DFT results

We ran r2SCAN, for the best-conducting or the mean polarisation on Ta25Sr4O40 [P2/m] (remark: above a zero of ε1 at 0.73 eV that is too damped to count) and found that its lowest plasmon excitation energy (polarization-averaged or polarized along the best-conducting direction) is 13.95 eV.